Calculated properties

[r²SCAN] monoclinic BeZn4Se2Te3 (space group Cm), at a pressure of 1 GPa: first-shell Te bond distance (max.) = 2.632 angstrom, volume change = -1.677 %
[r²SCAN] monoclinic Cs2ScAlTe4 (space group C2), +1% biaxial strain parallel to (001): first-shell Te bond distance (max.) = 2.774 angstrom, εzz (z normal to the (001) plane) = -0.345 %
[r2SCAN+rVV10] orthorhombic SnTe (space group Pnma): first-shell Te bond distance (max.) = 2.984 angstrom
[r²SCAN] monoclinic ordered ZnS0.5Se0.25Te0.25 (space group Pm), uniaxial strain ∥ [100]: +1.6%: first-shell Te bond distance (max.) = 2.634 angstrom, avg. transverse strain εT = -0.363 %